First-principles data

## Cs3VO2S2 (space group No. 44)
GGA-PBEsol results
average volume per atom: 31.9 Å3/atom

## Ba2GaSe (space group No. 63)
GGA-PBEsol results
average volume per atom: 35.8 Å3/atom

## RuRh3 (space group No. 123)
r2SCAN meta-GGA results
formation energy: 0.01 eV atom⁻¹

## CuAlBr4 (space group P-42c), Zn substituting for Al, 1 in 4
DFT-LDA results
maximum local spin moment: 0.165 μ_B

## ordered PtS0.5Se1.5 (space group No. 156), neutral H interstitial, 24-site supercell
rev-vdW-DF2 results
electronic density of states near the Fermi level (within about 0.4 eV): 0.266 states/eV per atom

## Pb2CdSnTe4 (space group R3m)
MACE-MPA-0 (machine-learned potential) results
elastic constant C44: 16.89 GPa
ν_H: 0.340
longitudinal sound velocity v_l (polycrystalline): 2.857 km/s
polycrystalline transverse sound velocity: 1.407 km/s
θ_D^el: 146.7 K

## PtAl4Si (space group R-3m)
v2-sregTM results
electronic density of states near the Fermi level (within about 0.4 eV): 0.327 states/eV per atom

## Cs2GeBr3Cl2I (space group No. 8)
PET-OMat-S (machine-learned potential) results
average volume per atom: 38.4 Å3/atom

## ordered Mg0.25Zn0.75O (space group No. 11), neutral Zn vacancy defect (site 1 of 3), 32-site supercell
r2SCAN+D4 results
net spin magnetic moment per cell: 2 μ_B
maximum local spin moment: 0.208 μ_B

## MgLaCu (space group No. 189), (10-10)-oriented surface, thickness t = 6.6 Å
r2SCAN meta-GGA results
E_surf: 1.05 J/m^2

## Ti4Co7Ge3Si3 (space group No. 160), neutral Ti vacancy defect (12-fold site), 34-atom host supercell, chemical potentials taken from the elemental phases
r2SCAN meta-GGA results
formation energy: 3.04 eV

## Rh4Zn2SnSi (space group P4/mmm)
GGA-PBEsol results
electronic density of states near the Fermi level (within about 0.4 eV): 0.320 states/eV per atom

## ZrTiCu2Si4 (space group No. 99), neutral Zr vacancy defect, 32-atom host supercell, chemical potentials taken from the elemental phases
BLYP results
remark: doubtful: it includes the strain energy of another functional's geometry
formation energy: 3.27 eV

## SnSi6C2Ge5 (space group No. 1), P-for-Ge substitution (site 1 of 5), site fraction 1/10
GGA-PBEsol results
electronic density of states near the Fermi level (within about 0.4 eV): 0.167 states/eV per atom

## Pb2SnS3 (space group Imm2), (010) surface, 8.8 Å film
SCAN results
conduction band minimum below the vacuum level: 3.37 eV

## AuCuSi (space group No. 216)
AM05 results
remark: doubtful
electronic density of states near the Fermi level (within about 0.4 eV): 0.388 states/eV per atom